| formula | space group | method | result | expt. |
|---|---|---|---|---|
| Ge2O6Zr | #146 | r²SCAN | formation energy from the elements -2.35 eV per atom | - |
| Hf3AlN | Cmcm | r²SCAN+rVV10 | fraction of incident solar radiation absorbed by a flat surface 48 %; plasmonic quality factor −ε_1/ε_2 at 633 nm 0.00; optical reflectance for 633 nm light 49 %; visible light transmittance of a film 10 nm thick 26 %; difference in %R between polarizations (λ = 633 nm) 8 points; second-largest principal plasma energy ħω_p as a fraction of the largest 0.59 | - |
| AgLiSe | #129 | r²SCAN | Fröhlich α_e 1.12; binding energy of the large electron polaron 22.6 meV; Fröhlich α_h 1.95; binding energy of the large hole polaron 39.6 meV; average LO phonon energy 20 meV; clamped-ion dielectric constant ε_∞ for polaron modeling 6.37 | - |
| Li2SO4·H2O | #4 | r²SCAN | mass per unit volume 2.08 g cm⁻³; energy above the convex hull of competing phases -2 meV/atom; E_coh 4.24 eV per atom | density 2.06 g/cm³ (monoclinic) |